First-principles data

HSE06 gives Mo_Al in corundum (Al2O3) (charge 0, spin 3/2, about C3 symmetry, nucleus: Al with 6 O at 1.84 to 2.02 Å, 2.7 Å from the atom with the most spin) (remark: the isotropic part lacks core polarization) a principal ²⁷Al hyperfine value (smallest in size) of -0.85 MHz, a principal ²⁷Al hyperfine value (middle in size) of -3.01 MHz and a principal ²⁷Al hyperfine value (largest in size) of -3.01 MHz.
rev-vdW-DF2 gives the reaction MeCpH* → (MeCp)* + H* on Ir(100) (MeCpH: 1-methylcyclopentadiene) a C-H distance in the transition state (breaking bond) of 1.44 Å, a magnitude of the transition state's imaginary frequency (rigid slab) of 716 cm-1, a net Bader charge on the adsorbate in the transition state of -0.05 e and a zero-point correction to the forward barrier of -0.13 eV.
HSE06 on r²SCAN geometries gives a Zn atom (bonded to 5 O at 1.96 to 2.33 Å) in indium zinc oxide (amorphous, 2 In per 1 Zn) (sample 8, generated by quenching, no defect introduced) (remark: such values missed their lab check; a learned potential made the glass) a quadrupole coupling C_Q of ⁶⁷Zn of -22.4 MHz.
PBEsol ΔSCF on r²SCAN geometries predicts that the Si_Hf–Zr_Hf center in monoclinic HfO2 (charge 0, atom: Zr with 7 O at 2.02 to 2.37 Å, part of the defect) (remark: such values missed their lab check, which had only other elements) has a core-level Zr 3d binding-energy shift (relative to Zr on Hf's site at charge 0) of 0.00 eV.
HSE06 on r²SCAN geometries predicts that an O atom (bonded to 3 Ga; 3.23 Å from the defect) at an O vacancy (charge +2; the missing O was bonded to 1 In and 2 Ga; nearest metals Ga at 2.1 Å, In at 2.3 Å, Ga at 3.1 Å, Ga at 3.5 Å and In at 3.6 Å) in indium gallium oxide (amorphous, 1 In per 5 Ga) (remark: such values missed their lab check; a learned potential made the glass) has a quadrupole coupling C_Q of ¹⁷O of 5.28 MHz.
rev-vdW-DF2 predicts that the elementary step Ru(CO)4* ⟶ Ru(CO)3* + CO* on RuAl(100) (Al termination) precovered with 7.4 CO/nm² (supercell area of 1.07 nm²) (remark: this method missed its lab check on clean surfaces' barriers; an adsorbed state may be short-lived) has an activation barrier from the adsorbed reactant of 0.12 eV.
HSE06 on r²SCAN geometries gives a Zn atom (neighbours O at 1.89, 1.95, 1.97 and 2.00 Å; nearest metal Ga at 3.10 Å; 3.9 Å from the defect) at an O vacancy holding one H (charge 0; as H on metal; the missing O was bonded to 4 Zn; nearest metals Zn at 1.8 Å, Zn at 2.2 Å, Zn at 2.8 Å, Zn at 2.9 Å and In at 3.4 Å) in amorphous oxide with a metal composition of In:Ga:Zn = 1:3:6 (remark: not checked against measurements; a learned potential made the glass; it may ionize in a larger cell; the isotropic part lacks core polarization; this form is never the stable one in HSE06) an isotropic ⁶⁷Zn hyperfine coupling of 14.8 MHz, a principal ⁶⁷Zn hyperfine value (smallest in size) of 14.0 MHz, a principal ⁶⁷Zn hyperfine value (middle in size) of 14.3 MHz and a principal ⁶⁷Zn hyperfine value (largest in size) of 16.3 MHz.
r²SCAN+rVV10 predicts that the reaction O-H* + O-Al(acac)2* → (O)2Al(acac)* + Hacac (later ligand exchange; following O-H* + Al(acac)3 → O-Al(acac)2* + Hacac; the grafted Al is bonded to one O of the surface) on OH-covered a-SiO2 with 4.1 OH sites per nm² (cell area 1.45 nm²) (remark: may be largely strain; one patch of a glass that a learned potential made) has a length of the new Al-O bond in the product of 1.74 Å.
r²SCAN gives a Si dangling bond (backed by three Si, a centre of the Pb family) near the interface of SiO2 on Si0.75Ge0.25(110) strained to Si (0.7 Å into the Si0.75Ge0.25 from interface 2, total charge 0, reaction: Si-H + HF → Si-F + H2) (remark: one path at one site in one model; an end point may not be fully relaxed; not checked against measurements) an energy of the initial state relative to the neutral passivated site alone and HF in the gas of 0.48 eV, an energy of the transition state relative to the neutral passivated site alone and HF in the gas of 1.80 eV and a reaction energy from separated reactants to separated products of -0.81 eV.
HSE06 ΔSCF gives a Si atom (bonded to 2 Si at 2.33 to 2.34 Å and 1 Ge at 2.38 Å; 0.0 Å from the defect's centre; 0.7 Å into the Si0.5Ge0.5 from the interface) at a Si dangling bond (backed by two Si and one Ge, a model of the Pb1 centre) (charge -1; 0.7 Å into the Si0.5Ge0.5 from the interface) in a stack of SiO2-capped Si0.5Ge0.5(001) pseudomorphically strained to silicon (remark: atoms' shifts narrowly missed their lab check; one small model of the interface; the alloy is an ordered stand-in; the frozen core made Si's shifts 12% too large in test molecules) a core-level Si 2p binding-energy shift (relative to the same atom without the defect) of -1.55 eV.
r²SCAN predicts that an H atom (neighbours Zn at 1.63 Å (which has 3 O), Zn at 1.66 Å (3 O); nearest O at 2.32 and 2.59 Å) at an O vacancy with one H 3.4 Å away (charge -1; as H on metal; the missing O was bonded to 4 Zn; the metals nearest to the vacant site are In at 1.8 Å, Zn at 1.9 Å, Zn at 1.9 Å, Zn at 2.7 Å and Zn at 3.1 Å) in indium zinc oxide (amorphous, 1 In per 3 Zn) (remark: such values missed their lab check, which had only other elements; a learned potential made the glass; it may ionize in a larger cell; metals trap two of the electrons, and in HSE06 such forms are almost never as stable as charge +1) has a quadrupole coupling C_Q of ²H of 0.073 MHz and a field-gradient asymmetry η of 0.44.
harmonic transition-state theory on optB88-vdW//rev-vdW-DF2 predicts that the reaction Rh(CH2CHCHCH2)(Cp)* → Rh(CH2CHCHCH2)* + (Cp)* on Rh(211) precovered with 11.2 H per nm² (supercell area of 1.78 nm²) (remark: the same calculation in rev-vdW-DF2 missed its lab check on clean surfaces' barriers; may be too fast, as any rise to the separated fragments isn't counted) has a log10 of the forward rate constant in s⁻¹ (200 °C) of 10.5, a log10 of the forward rate constant in s⁻¹ (300 °C) of 11.0, a log10 of the forward rate constant in s⁻¹ (400 °C) of 11.4 and a log10 of the reaction probability per collision from the gas (300 °C, if the layer doesn't block it) of 0.0.
GGA-PBEsol predicts that the band of the Mo-Cl stretch of Cl bonded to Mo (one mode per cell) at the reacting site after the step MoO2Cl2 → MoO2Cl* + Cl* on GaAs(110) (bare) (1.4 nm² surface cell) (remark: not checked against measurements; the product may have lower forms; rough, from few k-points) has an infrared intensity (per cell, summed over both in-plane directions) of 1.2 km/mol.
DD-PBE0 on HSE06 geometries gives Mn_Zr in monoclinic ZrO2 [P2_1/c] (charge 0, spin 3/2, about C1 symmetry, nucleus: Zr with 7 O at 2.04 to 2.26 Å, 3.12 Å from the atom with the most spin) (remark: not checked against measurements) a quadrupole coupling eQVzz/h of ⁹¹Zr of -20.0 MHz.
r²SCAN gives Fe on Ga's site next to Ge on Ga's site in beta-Ga2O3 [C2/m] (in its lowest form at each charge) (remark: the pair may not be bound; the supercell may bias an open shell's anisotropy; not checked against measurements) a slope of the formation energy with tensile biaxial strain in the (001) plane (charge +2, Fermi level at the valence band top) of 39 meV/% and a slope of the formation energy with tensile strain under uniaxial stress along [100] (charge +2, Fermi level at the valence band top) of 35 meV/%.
HSE06 on r²SCAN geometries predicts that the F-43m phase of GaP with Se-for-P substitution at 6.25% of the P positions (doping level 1.5×10²¹ cm⁻³) (periodic neutral impurities, r2SCAN lattice of the undoped host, spin-orbit coupling neglected) (remark: not checked against measurements) has a shift of the valence band edge on doping (aligned at the host's cores) of -0.112 eV, a spectral weight kept by the valence band edge of 98 %, a share of the valence band edge on Se of 3.6 %, a shift of the conduction band edge on doping (aligned at the host's cores) of -0.183 eV, a spectral weight kept by the conduction band edge of 76 % and a share of the conduction band edge on Se of 5.5 %.
ωB97X-D3(BJ) predicts that the prereaction complex for gas-phase formation of WO(NH2)4 and HCl from WO(NH2)3Cl and NH3 by protonolysis (S = 0) has a W-Cl distance (bond that the reaction breaks) of 2.51 Å, a W-Cl Mayer bond order (bond that the reaction breaks) of 0.73, a H-N distance (bond that the reaction breaks) of 1.01 Å, a H-N Mayer bond order (bond that the reaction breaks) of 0.97, a W-N distance (bond that the reaction forms) of 2.34 Å and a W-N Mayer bond order (bond that the reaction forms) of 0.38.
PBEsol on HSE06 geometries predicts that Cd on Ga's site next to Zn on Ga's site in wurtzite GaN [P63mc] (charge -1, spin 1/2, about C1 symmetry, nucleus: Ga with 4 N at 1.92 to 1.95 Å, 1.92 Å from the atom with the most spin) has a quadrupole coupling eQVzz/h of ⁶⁹Ga of 5.33 MHz and a net spin on the atom (in its Voronoi cell) of 0.001 electrons.
HSE06 gives the Hf_In–N_O center in bixbyite In2O3 [Ia-3] (most favourable atomic arrangement for each defect charge) (remark: the pair may not be bound; the supercell may bias an open shell's anisotropy; a charge isn't stable at this strain; not checked against measurements) a transition level above the valence band top at -2% biaxial strain in the (001) plane in the most favourable orientation (+1/0) of 1.433 eV, a transition level above the valence band top at +2% biaxial strain in the (001) plane in the most favourable orientation (+1/0) of 1.486 eV and a transition level above the valence band top at -1% strain under uniaxial stress along [110] in the most favourable orientation (+1/0) of 1.448 eV.
r²SCAN+rVV10 predicts that the etch step (*Si)2SiF2 + Cl(g) → (*Si)SiClF2 + *Si• (Cl• breaking the Si-Si back bond; once the site has reacted with 1 F2) on Si(100)-(2×1) passivated with one F per dimer atom (two per dimer) (1.18 nm² supercell) (remark: the path was followed in a higher electronic state) has a length of the new Si-Cl bond in the product of 2.03 Å.
TASK on r²SCAN geometries gives 4H-SiC (space group P6₃mc) with 1.56% of the C atoms replaced by Tl (7.6×10²⁰ cm⁻³) (uncharged dopants in a regular array, each on a hexagonal site next to 4 silicon atoms, r2SCAN lattice as before doping, 3m symmetry at the dopant, SOC ignored) (remark: not checked against measurements; another form is close in energy, and other methods may prefer it) a shift of the valence band edge on doping (aligned at the host's cores) of -0.117 eV, a spectral weight kept by the valence band edge of 86 %, a share of the valence band edge on Tl of 0.6 %, a spin splitting of the valence band edge (minority minus majority) of 0.011 eV, a shift of the conduction band edge on doping (aligned at the host's cores) of 0.008 eV and a spectral weight kept by the conduction band edge of 93 %.
r²SCAN+rVV10 predicts that Cd-doped layered hexagonal ZnO (25% of cation sites, layers held flat) (epitaxially strained to the (0001) plane of the wurtzite phase at +1% biaxial strain, single Zn36Cd12O48 SQS) (remark: not checked against measurements) has a lattice constant a of 3.353 Å and a lattice constant c of 4.804 Å.
r²SCAN gives antipolar orthorhombic (Pbca) Hf0.75Zr0.25O2 with Gd on 6.25% of the cation sites and compensating vacancies on 1.56% of the O sites (stress-free, one quasi-random Hf23Zr7Gd2O63 cell) (remark: not checked against measurements) an energy relative to the polar Pca21 phase of -11.8 meV per formula unit.
RPBE on rescaled r²SCAN geometries gives a pair of substitutional manganese atoms on the Mo sublattice of Mo [Im-3m] (supercell with 108 lattice sites) (remark: the same calculation in r2SCAN missed its lab check on indium's pairs in Cu and Ag; the functionals find different magnetic states) a binding energy (of the most stable configuration found, positive if they attract) of 0.079 eV.